| Compound | System | Method | Remark | Band shift due to the defect at cation plane 1, relative to EF [eV] | Band shift due to the defect at cation plane 2, relative to EF [eV] | Band shift due to the defect at cation plane 3, relative to EF [eV] | Band shift due to the defect at cation plane 4, relative to EF [eV] | Band shift due to the defect at cation plane 5, relative to EF [eV] | Band shift due to the defect at cation plane 6, relative to EF [eV] |
|---|---|---|---|---|---|---|---|---|---|
| wurtzite-phase AlN(0001) film with top and bottom RuAl(110) electrodes shorted together | 8 cation planes thick, CsCl-type RuAl strained to fit the film, abrupt single-domain model, polarized from bottom to top, with one N moved from the film's outermost layer into the electrode at the top interface, one per 83 Å², neutral cell, planes counted from the interface that the polarization points away from | r2SCAN+rVV10 | not checked against measurements; the electrode is strained by up to 6.2%; an electrode reconstructed | -0.04 | -0.12 | -0.21 | -0.30 | -0.39 | -0.44 |
| metal-ferroelectric-metal stack of (001)-oriented Pca2_1 HfO2 and Co-terminated CoSi2(001) at zero bias | 8 cation planes thick, fluorite-type CoSi2 strained to fit the film, abrupt single-domain model, polarization counted from cubic fluorite, polarized from bottom to top, with one O moved from the film's outermost layer into the electrode at the top interface, one per 52 Å², neutral cell, planes counted from the interface that the polarization points away from | r2SCAN+rVV10 | not checked against measurements; the electrode is strained by up to 5.6% | -0.05 | -0.08 | -0.12 | -0.14 | -0.16 | -0.16 |
| (001)-oriented polar orthorhombic ZrO2 (space group Pca2_1) between short-circuited (110)-oriented platinum electrodes | 8 cation planes thick, fcc Pt strained to fit the film, abrupt single-domain model, polarization counted from cubic fluorite, polarized from bottom to top, with one O moved from the film's outermost layer into the electrode at the top interface, one per 80 Å², neutral cell, planes counted from the interface that the polarization points away from | r2SCAN+rVV10 | not checked against measurements; the electrode is strained by up to 5.3%; an electrode reconstructed; the defect may be spread over several sites | 0.01 | 0.01 | 0.01 | 0.01 | 0.01 | -0.01 |
| Pt(111)/Pca2_1-Hf0.5Zr0.5O2(111)/Pt(111) junction in short circuit | 6 cation planes thick, ordered alloy, fcc Pt strained to fit the film, abrupt single-domain model, polarization counted from cubic fluorite, polarized from bottom to top, with one O vacancy just under cation plane 3 from the bottom (by its place in the cubic fluorite), on a site that is threefold in the bulk, one per 45 Å², neutral cell, planes counted from the interface that the polarization points away from | r2SCAN+rVV10 | not checked against measurements; an electrode reconstructed; the defect may be spread over several sites | -0.27 | -0.29 | -0.36 | -0.30 | -0.09 | -0.04 |